Calculated properties

Crystal, Symmetry, Theory, Result, experimental value
Ho2MgTiO6, P21/c, hybrid DFT (HSE06), density ρ 7.44 g/cm³; signed distance to the hull of all other phases (positive above) 11 meV per atom, -
K2TaNiSe4, C2/c, r²SCAN+rVV10, density ρ 4.66 g/cm³; signed distance to the hull of all other phases (positive above) 27 meV per atom; cohesive energy E_c 4.28 eV/atom, -
NiIn7V8O32, C2/m, hybrid DFT (HSE06), density ρ 4.64 g/cm³; signed distance to the hull of all other phases (positive above) 29 meV per atom, -
BaMgNi, P21/m, r²SCAN+rVV10, density ρ 4.10 g/cm³; signed distance to the hull of all other phases (positive above) 63 meV per atom; cohesive energy E_c 3.02 eV/atom; density of states at the Fermi level 0.53 per eV per atom, -
Tb4FeGa6Ge6, Im-3m, DFT (r2SCAN), density ρ 8.09 g/cm³; signed distance to the hull of all other phases (positive above) 73 meV per atom; density of states at the Fermi level 0.32 per eV per atom, -
Ti53PdC27N27, P1, DFT (r2SCAN), density ρ 5.23 g/cm³; signed distance to the hull of all other phases (positive above) 46 meV per atom; cohesive energy E_c 6.88 eV/atom; density of states at the Fermi level 0.31 per eV per atom, -
SnSi3, P-4m2, r²SCAN+rVV10, density ρ 3.62 g/cm³; signed distance to the hull of all other phases (positive above) 122 meV per atom; cohesive energy E_c 4.36 eV/atom, -
AgHgVO4, C2, DFT (r2SCAN), density ρ 7.08 g/cm³; signed distance to the hull of all other phases (positive above) 28 meV per atom; cohesive energy E_c 4.19 eV/atom, -
ordered Hf0.5Zr0.5N, R-3m, DFT (PBEsol), density ρ 10.65 g/cm³; signed distance to the hull of all other phases (positive above) 28 meV per atom; density of states at the Fermi level 0.31 per eV per atom, -
Cs12Pb11SiBr24Cl12, P1, DFT (r2SCAN), density ρ 4.60 g/cm³; signed distance to the hull of all other phases (positive above) 35 meV per atom; cohesive energy E_c 3.07 eV/atom, -
Y10Ga3Si3, P-62m, r²SCAN+rVV10, density ρ 4.83 g/cm³; signed distance to the hull of all other phases (positive above) 12 meV per atom; cohesive energy E_c 4.89 eV/atom; density of states at the Fermi level 0.45 per eV per atom, -
MgCu2-type BaPt2, -, r²SCAN+rVV10, density ρ 13.95 g/cm³; signed distance to the hull of all other phases (positive above) -79 meV per atom; cohesive energy E_c 5.65 eV/atom; density of states at the Fermi level 0.46 per eV per atom, -
Sr2TmBiO6, P21/c, DFT (r2SCAN), density ρ 7.40 g/cm³; signed distance to the hull of all other phases (positive above) -53 meV per atom, -
Ba3SnO5, Amm2, DFT (r2SCAN), density ρ 6.37 g/cm³; signed distance to the hull of all other phases (positive above) 9 meV per atom; cohesive energy E_c 5.23 eV/atom, -
Nd10In3Te3, P-62m, r²SCAN+rVV10, density ρ 7.30 g/cm³; signed distance to the hull of all other phases (positive above) 19 meV per atom; density of states at the Fermi level 0.69 per eV per atom, -
AgSbTeO2F6, P21/c, DFT (r2SCAN), density ρ 4.92 g/cm³; signed distance to the hull of all other phases (positive above) 30 meV per atom; cohesive energy E_c 3.58 eV/atom, -
WIrB4, P-6m2, DFT (r2SCAN), density ρ 12.38 g/cm³; signed distance to the hull of all other phases (positive above) 59 meV per atom; cohesive energy E_c 6.86 eV/atom; density of states at the Fermi level 0.31 per eV per atom, -
Nd3Cu2Ga3, Cmcm, DFT (r2SCAN), density ρ 7.35 g/cm³; signed distance to the hull of all other phases (positive above) 13 meV per atom; density of states at the Fermi level 0.69 per eV per atom, -
Na4SiSe4, Pnma, DFT (r2SCAN), density ρ 3.09 g/cm³; signed distance to the hull of all other phases (positive above) 9 meV per atom; cohesive energy E_c 3.26 eV/atom, -
SmInO3, Pnma, r²SCAN+rVV10, density ρ 7.83 g/cm³; signed distance to the hull of all other phases (positive above) -15 meV per atom, -
ThNi3Si2, C2/m, DFT (r2SCAN), density ρ 8.70 g/cm³; signed distance to the hull of all other phases (positive above) 31 meV per atom; cohesive energy E_c 5.61 eV/atom; density of states at the Fermi level 0.55 per eV per atom, -
Bi24RhSb7S48, P1, r²SCAN+rVV10, density ρ 6.01 g/cm³; signed distance to the hull of all other phases (positive above) 52 meV per atom; cohesive energy E_c 3.31 eV/atom, -
URh2Sn, Pnma, DFT (r2SCAN), density ρ 12.32 g/cm³; signed distance to the hull of all other phases (positive above) -35 meV per atom; cohesive energy E_c 5.57 eV/atom; density of states at the Fermi level 0.51 per eV per atom, -
Ca3Ga3NbSi2O14, P321, DFT (r2SCAN), density ρ 4.13 g/cm³; signed distance to the hull of all other phases (positive above) 10 meV per atom; cohesive energy E_c 5.93 eV/atom, "density 4.15 g/cm³ (langasite type, single crystal, 298 K)"